Relaxed structures from a DFT study of interstitial O near the interface of SiO2 on Si(001) under 1.5% biaxial tension

They can include metastable forms and reference structures, such as a clean host or a free molecule. Learned potentials proposed many of the starting structures, and made any amorphous part.

A periodic cell (H12O139Si266, charge -2), relaxed in HSE06:
417
Lattice="11.0519 11.0519 0 -11.0519 11.0519 0 0.5807 0.1501 29.684" pbc="T T T"
O -8.217 8.352 0.177
O 2.818 8.362 0.195
O -2.633 2.804 0.323
O -2.607 13.829 0.269
Si 1.675 7.253 0.622
Si -7.089 9.481 0.636
Si -6.581 15.325 0.606
Si 1.664 18.306 0.61
Si -1.737 9.298 0.711
Si 9.28 9.29 0.736
Si 3.922 9.528 0.653
Si -9.732 12.348 0.711
Si 1.334 12.342 0.736
Si 4.461 15.302 0.683
Si -3.453 7.538 0.78
Si -3.703 12.696 0.77
Si 7.298 12.723 0.789
Si -1.487 14.912 0.831
Si -3.48 18.591 0.761
Si -1.499 3.851 0.892
Si 2.871 5.55 1.847
Si -5.385 8.364 1.916
Si 5.647 8.38 1.891
Si 2.861 16.617 1.864
Si -2.614 5.636 1.995
Si 0.08 8.365 1.976
Si -8.196 11.093 1.99
Si -5.298 13.931 2.022
Si -2.609 16.689 1.956
Si 0.075 19.422 1.968
Si -2.627 11.049 2.059
Si 2.824 11.08 2.055
Si 8.394 11.059 2.056
Si 0.054 13.732 2.137
Si 5.737 13.925 2.096
Si 0.051 2.653 2.161
Si 4.297 6.913 3.233
Si 1.516 4.161 3.278
Si -6.76 6.915 3.252
Si -9.585 9.725 3.347
Si -6.755 12.496 3.285
Si 4.276 12.486 3.326
Si 1.509 15.224 3.287
Si -3.985 4.271 3.412
Si -1.193 6.92 3.365
Si -4.097 9.743 3.362
Si 1.441 9.72 3.383
Si 6.941 9.735 3.356
Si -3.969 15.313 3.373
Si -1.192 17.963 3.35
Si -1.272 12.372 3.474
Si 9.765 12.351 3.484
Si -8.154 8.305 4.619
Si 2.893 8.29 4.616
Si -8.151 13.852 4.648
Si -2.656 19.365 4.637
Si -2.634 2.8 4.719
Si 0.172 5.527 4.689
Si -5.421 5.593 4.71
Si 5.638 5.582 4.68
Si -2.654 8.319 4.654
Si -5.427 11.124 4.707
Si 5.618 11.11 4.718
Si -2.635 13.853 4.709
Si 2.886 13.857 4.663
Si 0.165 16.582 4.692
Si 0.112 11.04 4.797
Si 0.13 22.085 4.782
Si -1.219 4.151 6.037
Si 1.547 6.916 6.014
Si -4.019 6.956 6.036
Si -6.799 9.694 6.007
Si 4.245 9.68 6.006
Si -9.526 12.464 6.029
Si -4.026 12.482 6.048
Si 1.515 12.466 6.038
Si 7.021 12.475 6.048
Si -6.775 15.227 6.015
Si -1.223 15.202 6.038
Si 4.265 15.229 6.026
Si -4.016 17.996 6.02
Si 1.545 17.973 6.012
Si -1.291 9.66 6.069
Si -1.281 20.7 6.051
Si -2.626 5.538 7.349
Si -2.628 16.586 7.349
Si 0.146 2.77 7.393
Si 2.908 5.543 7.384
Si -5.404 8.333 7.378
Si 0.131 8.275 7.358
Si 5.645 8.32 7.364
Si -8.167 11.067 7.367
Si -2.65 11.076 7.395
Si 2.88 11.062 7.362
Si 8.408 11.069 7.379
Si 0.139 13.822 7.4
Si 5.645 13.849 7.373
Si -5.402 13.853 7.377
Si 2.901 16.599 7.389
Si 0.13 19.324 7.359
Si 1.534 4.145 8.725
Si -1.236 6.893 8.701
Si 4.291 6.929 8.732
Si -4.03 9.702 8.74
Si 1.5 9.671 8.7
Si 7.018 9.695 8.721
Si -1.25 12.438 8.746
Si 9.802 12.435 8.731
Si -6.779 12.455 8.694
Si 4.265 12.45 8.687
Si -3.998 15.214 8.716
Si 1.529 15.196 8.729
Si 7.051 15.212 8.704
Si -1.238 17.939 8.702
Si 4.288 17.981 8.733
Si 1.499 20.721 8.697
Si -2.624 8.275 10.029
Si 8.414 8.27 10.016
Si 5.625 11.094 10.045
Si 0.139 5.512 10.051
Si 5.686 5.539 10.066
Si 2.885 8.313 10.063
Si 0.141 11.035 10.071
Si -5.424 11.097 10.061
Si -8.127 13.821 10.069
Si -2.636 13.828 10.086
Si 2.92 13.812 10.068
Si 8.411 13.825 10.071
Si 0.136 16.558 10.057
Si 5.686 16.583 10.06
Si 2.879 19.359 10.064
Si 0.134 22.086 10.061
Si -1.234 4.142 11.407
Si 4.319 4.154 11.417
Si -3.98 6.901 11.403
Si 1.529 6.878 11.388
Si 7.068 6.91 11.414
Si -1.249 9.627 11.385
Si 9.78 9.627 11.363
Si -6.802 9.717 11.398
Si 4.254 9.728 11.399
Si -9.501 12.41 11.381
Si 1.554 12.407 11.4
Si -4.059 12.467 11.423
Si 6.983 12.467 11.408
Si -1.23 15.196 11.428
Si 4.322 15.189 11.411
Si 1.526 17.922 11.393
Si 8.338 10.995 12.644
Si 0.174 2.732 12.687
Si 2.952 5.539 12.747
Si 0.121 8.209 12.728
Si -5.401 8.312 12.666
Si 5.652 8.333 12.676
Si -2.696 10.994 12.66
Si 0.181 13.783 12.712
Si 2.956 16.567 12.741
Si 0.082 19.252 12.699
Si -2.603 5.519 12.779
Si -8.162 11.065 12.809
Si 2.904 11.072 12.832
Si -5.393 13.863 12.846
Si -2.607 16.575 12.792
Si 5.654 13.848 12.854
Si -1.286 12.363 13.905
Si 9.759 12.361 13.869
Si 1.581 4.102 14.033
Si 1.516 9.553 14.046
Si 1.465 20.606 13.991
Si 4.327 6.997 14.064
Si -4.054 9.632 14.057
Si 6.993 9.659 14.073
Si 1.601 15.145 14.061
Si 4.339 18.011 14.054
Si -1.223 6.864 14.162
Si -6.778 12.464 14.204
Si 7.088 15.245 14.19
Si -3.977 15.26 14.204
Si -1.238 17.929 14.177
Si 4.283 12.461 14.251
Si 0.004 10.886 15.22
Si 11.039 10.899 15.197
Si 8.554 13.74 15.328
Si 0.242 5.443 15.412
Si -2.676 8.271 15.435
Si 8.365 8.304 15.448
Si -2.524 13.738 15.353
Si 0.232 16.484 15.407
Si 2.86 19.306 15.374
Si 3.087 3.01 15.538
Si -5.224 5.789 15.495
Si 5.82 5.84 15.482
Si 2.947 8.312 15.481
Si -5.372 11.024 15.458
Si 5.702 11.04 15.521
Si 3.098 14.06 15.605
O 1.052 0.908 15.852
O 1.054 11.909 15.949
Si -0.76 3.667 16.588
Si -0.761 14.71 16.585
Si 4.253 4.675 16.665
Si 1.829 6.627 16.725
Si -6.929 9.718 16.684
Si -1.529 9.85 16.681
Si 9.52 9.883 16.694
Si -3.658 12.156 16.683
Si 7.42 12.209 16.699
Si 4.271 15.722 16.748
Si 1.807 17.661 16.727
Si 4.224 9.769 16.878
Si 0.859 2.013 17.022
O 2.37 2.613 17.006
Si -4.015 7.168 17.038
Si 6.969 7.252 17.031
Si 0.838 13.065 17.059
O 2.35 13.665 17.058
O 3.023 5.619 17.23
O -2.575 11.021 17.191
O 8.487 11.06 17.214
O 3.044 16.712 17.252
H -7.817 10.648 17.437
H 3.263 10.74 17.472
H -1.225 4.044 17.938
O -4.237 12.998 17.95
O 6.861 13.126 17.914
O -5.997 15.006 17.883
O 1.024 7.232 18.005
O -0.937 9.039 17.977
H -1.131 15.1 17.959
O 5.068 15.099 18.024
O 1.011 18.286 18.003
O -0.925 20.107 17.969
Si -5.517 8.613 18.146
O 0.418 1.18 18.324
Si 5.563 8.614 18.444
O 0.337 12.31 18.392
O -3.415 15.475 18.432
Si -4.657 14.433 18.574
O -1.436 17.534 18.641
O -1.398 6.48 18.709
Si -0.335 7.721 18.723
Si 6.369 14.43 18.731
Si -3.008 17.046 18.738
Si -0.367 18.766 18.706
O -3.47 4.485 18.796
Si -2.971 6.043 18.932
O -4.895 9.897 18.978
O 4.802 7.411 19.264
O -6.103 7.594 19.296
O 6.277 9.565 19.536
Si 0.161 1.094 19.916
Si 0.089 12.236 19.982
O -5.06 14.157 20.099
O 0.055 8.196 20.213
O 5.915 13.929 20.169
O -0.008 19.193 20.216
O -1.511 12.188 20.313
O 9.643 12.195 20.261
O -3.388 17.209 20.297
Si -5.243 10.507 20.446
O -6.204 11.801 20.433
O 0.758 21.775 20.431
O 0.888 2.373 20.532
O -3.192 6.42 20.506
O 0.701 10.825 20.508
O 0.783 13.544 20.593
O -7.629 13.989 20.737
Si 4.514 7.593 20.872
Si -6.335 7.766 20.897
O 7.293 11.216 20.937
Si -6.176 13.344 20.938
O 3.403 13.713 20.869
O 3.011 7.024 21.101
Si 5.912 10.219 21.131
O -3.841 10.97 21.086
O 4.896 11.558 21.09
O 1.894 15.897 21.143
O -6.035 9.33 21.249
Si 0.032 9.503 21.168
Si 4.898 13.151 21.173
O 3.217 18.3 21.19
Si 0.015 20.521 21.152
O 1.571 4.765 21.307
O 4.576 9.13 21.253
Si 1.959 3.181 21.4
Si -2.295 11.259 21.399
Si 8.794 11.337 21.367
Si 1.986 14.27 21.398
O -1.528 9.839 21.47
O 9.55 9.89 21.482
O 5.59 6.693 21.718
O -5.341 6.876 21.793
Si -4.006 17.059 21.783
Si -3.875 6.23 21.971
Si 2.552 17.082 22.034
Si 2.326 5.966 22.085
O -4.105 15.524 22.313
O -3.955 4.674 22.404
O 0.797 9.178 22.539
O -5.712 13.439 22.484
O 0.825 20.176 22.502
O 6.49 9.634 22.642
O 5.364 13.668 22.638
O -2.203 12.012 22.811
O 8.968 12.094 22.787
O -2.983 17.749 22.804
O 1.87 2.588 22.895
O 3.52 5.225 22.876
O 1.697 13.895 22.937
O 3.72 16.346 22.871
O -3.116 7.061 23.139
O 1.536 17.723 23.102
O 1.356 6.694 23.154
Si -4.802 14.482 23.33
Si 6.386 14.643 23.401
H 2.165 3.126 23.634
H 2.188 14.338 23.634
Si 0.759 19.033 23.639
Si 0.725 8.073 23.713
O -0.738 18.567 23.897
O -0.805 7.796 24.094
Si 6.822 9.567 24.219
Si 8.269 12.326 24.219
O -3.758 13.599 24.198
O 7.462 13.743 24.183
Si -2.278 18.24 24.161
Si -2.822 12.282 24.266
Si 3.997 5.139 24.401
O -5.703 15.312 24.385
Si 4.107 16.246 24.425
Si -2.274 7.324 24.497
O 5.531 15.503 24.485
O 8.04 8.541 24.598
O 7.311 11.086 24.602
O -3.674 10.958 24.708
O 4.193 6.601 25.019
O 1.471 8.625 25.019
O 5.563 8.882 25.035
O 1.388 19.6 25.008
O 2.775 4.309 25.087
O 2.888 15.376 25.067
O 4.217 17.724 25.06
O -1.563 12.586 25.236
O 9.506 12.562 25.249
O -2.177 5.922 25.314
O -2.28 17.014 25.251
O -2.919 8.512 25.418
H -8.231 10.604 25.375
H 2.864 10.713 25.396
O -5.439 8.936 25.473
Si -4.008 9.693 25.677
O 0.793 2.768 25.916
O 0.819 13.87 25.853
Si 4.782 7.813 25.954
Si -6.365 7.772 26.148
Si 2.3 9.543 26.072
Si 2.186 20.528 26.068
Si -0.666 13.376 26.323
Si 2.092 14.753 26.333
Si -0.706 2.28 26.369
Si 2.067 3.646 26.372
O 3.506 8.583 26.629
O -1.499 3.666 26.743
O -7.689 8.525 26.717
O -1.476 14.76 26.659
Si -1.942 16.334 26.679
Si -1.931 5.235 26.761
O 5.637 6.955 27.072
O -7.854 13.77 27.064
O 3.143 13.835 27.124
O -5.652 15.296 27.102
O 1.262 10.101 27.218
O -4.044 10.364 27.165
O 5.356 15.318 27.179
O 1.617 15.989 27.249
O 1.172 21.14 27.186
O -5.517 6.941 27.271
O 6.904 10.295 27.305
O 1.639 4.843 27.357
O -0.736 17.181 27.4
O -0.722 6.082 27.476
O -0.401 12.254 27.492
O -5.599 12.571 27.47
O 5.388 12.608 27.492
O -3.306 16.416 27.544
O -0.448 1.195 27.56
O -3.326 5.399 27.565
Si -6.385 13.972 27.703
Si -4.898 16.617 27.722
Si 4.628 13.97 27.764
Si 6.139 16.582 27.83
Si 0.274 10.938 28.199
Si 11.278 10.918 28.215
Si -4.821 11.339 28.201
Si 6.193 11.317 28.187
Si 0.57 16.7 28.241
Si 0.591 5.609 28.308
O -0.849 9.924 28.829
O 10.198 9.896 28.868
O 1.408 6.821 29.011
H -3.156 7.411 29.037
O -5.875 10.411 29.02
O 1.393 17.88 28.998
H -3.154 18.463 29.016
O 5.004 10.618 29.145
O -3.739 12.04 29.174
O 7.172 12.17 29.236
O 5.833 5.514 29.329
O -6.543 14.294 29.285
O 4.452 14.328 29.344
O 0.03 15.604 29.296
O 0.05 4.548 29.388
O 5.902 16.52 29.443
H 2.503 2.399 29.462
O -9.958 11.394 29.498
O 1.057 11.419 29.527
H 2.532 13.415 29.475
